Crystal, Case, Method, Result
I_ad on acac/Rh(111) with an acac areal density of 1.9 nm⁻², "1.57 nm² cell, acac: acetylacetonate", rev-vdW-DF2, nearest-neighbour I_ads–Rh_surf distance 2.67 Å
SiHI2 adsorbed on Si-terminated MnP-type RhSi(011) (axes b < a < c) precovered with 4.4 PF3 per nm², simulation cell of 1.58 nm² in the surface plane, rev-vdW-DF2, nearest-neighbour I_ads–Rh_surf distance 2.76 Å; minimum Si-Si bond length between adsorbate and surface 2.42 Å; maximum I-Si bond length within the adsorbate 2.57 Å; d_Si–H of the adsorbed species 1.49 Å